DFT results

tantalum pentoxide (Ta2O5) [Cmmm], (110) facet, 7.4 Å thin film by GGA-PBE -> specific surface energy 0.53 J/m²
(100) TiW surface [Cmmm], 6.3 Å thin film by SevenNet-l3i5 (machine-learned potential) -> specific surface energy 2.89 J/m²